First-principles data

Ba2BiNbO6 in C2/m
functional: r2SCAN+D3(BJ)
wavenumber of the lowest-lying optical phonon at the Brillouin zone centre (negative if imaginary): 57.87 cm-1
average ε∞: 5.472
directionally averaged long-wavelength refractive index: 2.339

NiMnCr4Se8 in F-43m
functional: MACE-MPA-0 (machine-learned potential)
wavenumber of the lowest-lying optical phonon at the Brillouin zone centre (negative if imaginary): 81.05 cm-1

iron monosulfide (FeS) in P4/nmm, +2% uniaxial deformation along [100]
functional: rVV10
wavenumber of the lowest-lying optical phonon at the Brillouin zone centre (negative if imaginary): 238.8 cm-1

Pb4MgS5 in R-3m, external pressure of 1 GPa
functional: GGA-PBEsol
wavenumber of the lowest-lying optical phonon at the Brillouin zone centre (negative if imaginary): 36.41 cm-1